compound  symmetry  method  result
Y5InTe4  I4/m  r²SCAN+rVV10  number of electrons in occupied 4d states per Y atom 2.1; barycentre of the filled part of the Y 4d band referenced to the Fermi energy -3.06 eV; number of electrons in occupied 5s states per In atom 1.2; barycentre of the filled part of the In 5s band referenced to the Fermi energy -5.73 eV; number of electrons in occupied 5p states per In atom 2.7; barycentre of the filled part of the In 5p band referenced to the Fermi energy -1.43 eV
Al3PdRhNiHf3  P-6, #174  DFT (r2SCAN)  number of electrons in occupied 5d states per Hf atom 3.0; barycentre of the filled part of the Hf 5d band referenced to the Fermi energy -2.62 eV; number of electrons in occupied 3d states per Ni atom 8.9; barycentre of the filled part of the Ni 3d band referenced to the Fermi energy -2.28 eV; number of electrons in occupied 4d states per Rh atom 8.2; barycentre of the filled part of the Rh 4d band referenced to the Fermi energy -3.32 eV
Sn3IrCo2Sc3  P-62m, #189  DFT (r2SCAN)  number of electrons in occupied 3d states per Sc atom 1.9; barycentre of the filled part of the Sc 3d band referenced to the Fermi energy -1.90 eV; number of electrons in occupied 3d states per Co atom 7.9; barycentre of the filled part of the Co 3d band referenced to the Fermi energy -1.87 eV; number of electrons in occupied 5d states per Ir atom 8.2; barycentre of the filled part of the Ir 5d band referenced to the Fermi energy -2.86 eV
RhCoKCl6  C2, #5  r²SCAN+U+rVV10  number of electrons in occupied 3p states per Cl atom 5.5; occupied Cl 3p band center relative to the valence band maximum -2.67 eV
Sn4AgIr3Sr2  P-4m2, #115  DFT (r2SCAN)  number of electrons in occupied 5p states per Sn atom 2.9; barycentre of the filled part of the Sn 5p band referenced to the Fermi energy -3.22 eV
Ir2RhFe2Y2B4  Fmmm, #69  DFT (r2SCAN)  number of electrons in occupied 4d states per Y atom 2.0; barycentre of the filled part of the Y 4d band referenced to the Fermi energy -2.95 eV; number of electrons in occupied 3d states per Fe atom 6.7; barycentre of the filled part of the Fe 3d band referenced to the Fermi energy -2.75 eV; number of electrons in occupied 4d states per Rh atom 8.2; barycentre of the filled part of the Rh 4d band referenced to the Fermi energy -3.39 eV
Hf2Ce2O5S2  I4/mmm, #139  DFT (r2SCAN)  number of electrons in occupied 2p states per O atom 4.9; occupied O 2p band center relative to the valence band maximum -5.36 eV; number of electrons in occupied 3p states per S atom 4.6; occupied S 3p band center relative to the valence band maximum -3.42 eV
PrRhSi2  Cmcm  DFT (r2SCAN)  number of electrons in occupied 5d states per Pr atom 2.3; barycentre of the filled part of the Pr 5d band referenced to the Fermi energy -2.47 eV; number of electrons in occupied 4d states per Rh atom 8.4; barycentre of the filled part of the Rh 4d band referenced to the Fermi energy -3.10 eV; number of electrons in occupied 3p states per Si atom 2.7; barycentre of the filled part of the Si 3p band referenced to the Fermi energy -3.25 eV
RbCsGeCl4  I4mm, #107  r²SCAN+rVV10  number of electrons in occupied 4p states per Ge atom 1.6; number of electrons in occupied 3p states per Cl atom 5.6; occupied Cl 3p band center relative to the valence band maximum -3.34 eV
W2LaB6  Immm, #71  DFT (r2SCAN)  number of electrons in occupied 2p states per B atom 2.5; barycentre of the filled part of the B 2p band referenced to the Fermi energy -5.04 eV
TiBa2Ge2O8  P4bm, #100  DFT (r2SCAN)  number of electrons in occupied 5p states per Ba atom 5.9; occupied Ba 5p band center relative to the valence band maximum -10.19 eV; number of electrons in occupied 3d states per Ti atom 2.0; occupied Ti 3d band center relative to the valence band maximum -2.15 eV; number of electrons in occupied 4s states per Ge atom 0.5; occupied Ge 4s band center relative to the valence band maximum -6.63 eV
KCdSbTe3  P21/m  r²SCAN+rVV10  number of electrons in occupied 5p states per Sb atom 2.7; number of electrons in occupied 5s states per Te atom 1.9; occupied Te 5s band center relative to the valence band maximum -10.53 eV; number of electrons in occupied 5p states per Te atom 4.7; occupied Te 5p band center relative to the valence band maximum -1.89 eV